Calculated properties

formula & space group & case & functional & remark & result \\
\hline
TaNbMoMn(110) & F$\bar{4}$3m & 11.0 Å film & PBEsol & - & magnetic moment 0.2 μB per atom \\
CsO$_{3}$(010) & P2$_{1}$/c & 9.0 Å film & r2SCAN & doubtful: it includes the strain energy of another functional's geometry & E$_{surf}$ 0.1 J m⁻² \\
monoclinic BaIrO$_{3}$ & C2/m & Au dopant on an Ir site (site 4 of 4), 1 in 6 & LDA & - & density of states within about 0.4 eV of the Fermi energy 0.512 states/eV per atom \\
BaMg$_{6}$Sn$_{2}$ & P4/mmm & Ag dopant on a Mg site (14-fold site), 1 in 24 & rev-vdW-DF2 & - & density of states within about 0.4 eV of the Fermi energy 0.317 states/eV per atom \\
Ca$_{4}$Pd$_{2}$N(100) & I4/mmm & 7.0 Å film & PET-OMat-S (machine-learned potential) & - & E$_{surf}$ 0.6 J m⁻² \\
MnNbO4 & I-4m2 & - & AM05 & - & calculated E$_{gap}$ 0.0 eV \\
HfMn$_{6}$Sn$_{6}$(10$\bar{1}$1) & P6/mmm & 4.1 Å film & AM05 & - & density of states within about 0.2 eV of the Fermi energy 0.903 states/eV per atom; spin polarisation in the vicinity of the Fermi level 4.47 %; maximum spin magnetic moment on a single atom 3.204 μB \\
TiVFeCo(110) & F$\bar{4}$3m & 4.1 Å film & r2SCAN & doubtful & electron work function 4.2 eV \\
La4Ru4AlGa & C2 & - & TM & - & ΔH$_{f}$ -0.3 eV per atom \\
Ti$_{4}$Rh$_{5}$Al(101) & P4/mmm & 11.5 Å film & r2SCAN & - & electron work function 3.8 eV \\
GdNbO$_{4}$ & I4$_{1}$/amd & - & HSE06 & - & magnetic moment 1.2 μB per atom \\
Cd7Se5Te2 & I-4m2 & neutral Cd-on-Te antisite, 28-atom cell & LDA & doubtful: the moment doesn't fit the electron count, so bands are partly filled on this k-mesh & calculated energy gap between occupied and unoccupied states 0.000 eV \\